Calculated properties

[a calculation of effective masses (r2SCAN on HSE06's structure, without spin-orbit coupling)] Na₂CdGeO₄ (space group Pmn2₁): energy of the lowest opposite-spin conduction state above the conduction band minimum = 0.00 eV, energy of the next band above the CBM at the same k-point, relative to the CBM = 2.83 eV, minimum splitting between the top two valence bands near the VBM = 0.01 eV, mh* along the lightest direction = 2.19 mₑ, hole effective mass in the heaviest direction = 41.89 mₑ, splitting between the spin-up and spin-down valence band maxima = 0.00 eV